| Compound | Symmetry | Functional | Result |
|---|---|---|---|
| Y$_2$FeRu$_5$B$_2$ | P4/mbm, No. 127 | DFT-r2SCAN | V$_{zz}$ at the Y nucleus 11.4 ×10²¹ V/m²; EFG asymmetry parameter η at the Y site 0.46; V$_{zz}$ at the Fe nucleus -1.48 ×10²¹ V/m²; EFG asymmetry parameter η at the Fe site 0.00; V$_{zz}$ at the B nucleus 0.11 ×10²¹ V/m²; EFG asymmetry parameter η at the B site 0.32 |
| Ba$_9$Bi$_3$N$_2$ | P-3m1, No. 164 | r2SCAN+rVV10 | V$_{zz}$ at the N nucleus 0.32 ×10²¹ V/m²; EFG asymmetry parameter η at the N site 0.00; absolute value of the nuclear quadrupole coupling constant of nitrogen 0.158 MHz; frequency of the uppermost N NQR line 0.119 MHz |
| C$_4$H$_8$F$_4$MoN$_2$O$_4$Zn | P3$_1$21, No. 152 | r2SCAN+rVV10 | V$_{zz}$ at the Zn nucleus 3.15 ×10²¹ V/m²; EFG asymmetry parameter η at the Zn site 0.83; absolute value of the nuclear quadrupole coupling constant of zinc 9.31 MHz; frequency of the uppermost Zn NQR line 2.53 MHz; V$_{zz}$ at the Mo nucleus 10.0 ×10²¹ V/m²; EFG asymmetry parameter η at the Mo site 0.99 |
| La$_2$Pd$_2$Ga | Immm, No. 71 | DFT-r2SCAN | V$_{zz}$ at the La nucleus 7.45 ×10²¹ V/m²; EFG asymmetry parameter η at the La site 0.45; absolute value of the nuclear quadrupole coupling constant of lanthanum 37.1 MHz; frequency of the uppermost La NQR line 7.78 MHz; V$_{zz}$ at the Pd nucleus 17.1 ×10²¹ V/m²; EFG asymmetry parameter η at the Pd site 0.16 |
| Ni$_2$Zn | C2/m, No. 12 | DFT-r2SCAN | V$_{zz}$ at the Zn nucleus -1.69 ×10²¹ V/m²; EFG asymmetry parameter η at the Zn site 0.99; absolute value of the nuclear quadrupole coupling constant of zinc 4.98 MHz; frequency of the uppermost Zn NQR line 1.32 MHz |
| CsTlHfBr$_6$ | P-31c, No. 163 | r2SCAN+rVV10 | V$_{zz}$ at the Cs nucleus 3.04 ×10²¹ V/m²; EFG asymmetry parameter η at the Cs site 0.00; absolute value of the nuclear quadrupole coupling constant of cesium 0.252 MHz; frequency of the uppermost Cs NQR line 0.054 MHz; V$_{zz}$ at the Tl nucleus 5.86 ×10²¹ V/m²; EFG asymmetry parameter η at the Tl site 0.00 |
| Rb2CrI2Cl2 | Cmce | r2SCAN+U+rVV10 | V$_{zz}$ at the Cl nucleus 10.5 ×10²¹ V/m²; EFG asymmetry parameter η at the Cl site 0.24; absolute value of the nuclear quadrupole coupling constant of chlorine 20.8 MHz; frequency of the uppermost Cl NQR line 10.5 MHz |
| C$_{14}$H$_{13}$PS | P2$_1$, No. 4 | r2SCAN+rVV10 | V$_{zz}$ at the P nucleus -1.35 ×10²¹ V/m²; EFG asymmetry parameter η at the P site 0.46; V$_{zz}$ at the S nucleus 19.0 ×10²¹ V/m²; EFG asymmetry parameter η at the S site 0.06; absolute value of the nuclear quadrupole coupling constant of sulfur 31.9 MHz; frequency of the uppermost S NQR line 16.0 MHz |
| Y$_4$CoGa$_3$ | Pmm2, No. 25 | DFT-r2SCAN | V$_{zz}$ at the Co nucleus 4.39 ×10²¹ V/m²; EFG asymmetry parameter η at the Co site 0.04; absolute value of the nuclear quadrupole coupling constant of cobalt 44.6 MHz; frequency of the uppermost Co NQR line 9.55 MHz |
| CsAu(NH$_3$) | C2/c, No. 15 | DFT-r2SCAN | V$_{zz}$ at the Cs nucleus -4.78 ×10²¹ V/m²; EFG asymmetry parameter η at the Cs site 0.78; absolute value of the nuclear quadrupole coupling constant of cesium 0.397 MHz; frequency of the uppermost Cs NQR line 0.080 MHz; V$_{zz}$ at the N nucleus -7.53 ×10²¹ V/m²; EFG asymmetry parameter η at the N site 0.07 |
| MgInAlF$_6$ | P312, No. 149 | DFT-r2SCAN | V$_{zz}$ at the F nucleus 5.60 ×10²¹ V/m²; EFG asymmetry parameter η at the F site 0.67 |
| Y2PdZn | P4/mmm | DFT-r2SCAN | V$_{zz}$ at the Y nucleus 0.28 ×10²¹ V/m²; EFG asymmetry parameter η at the Y site 0.00; V$_{zz}$ at the Pd nucleus -2.85 ×10²¹ V/m²; EFG asymmetry parameter η at the Pd site 0.00; absolute value of the nuclear quadrupole coupling constant of palladium 45.5 MHz; frequency of the uppermost Pd NQR line 13.7 MHz |